Calculations on vacancy-assisted Mo migration in Al3Ni2 (P-3m1) (substitutional on the Ni site, paired with V_Ni) with r2SCAN meta-GGA yield a QB(Mo, TS) from Bader charge analysis of -2.63 e, a μ(Mo) at the transition state of 0 μ_B, a relaxation volume at the saddle point of 11.7 Å³, a d_min(Mo-Al) at the TS of 2.50 Å and a d_min(Mo-Ni) at the TS of 2.80 Å. With r2SCAN on r2SCAN+rVV10 geometries, we obtain for a Mo atom (bonded to 5 Cl, and to O of the surface) of intact adsorbed MoCl5 on a-SiO2 (4.1 OH/nm²) (adsorption density 0.69 nm⁻²) (remark: one small patch, and a learned potential made the glass; the surface is metastable, as it has a lower form) a Q_Bader of Mo (ground state) of 2.14 e, a final-state partial charge on Mo from Bader analysis, including the charge of the core hole of 1.81 e, a ground-state local spin moment of Mo of 0.84 μ_B, a local spin magnetic moment on Mo in the core-hole state of 0.74 μ_B and an increase in the adsorbate's Bader electron population with the core hole (an overestimate of the charge transfer) of 0.20.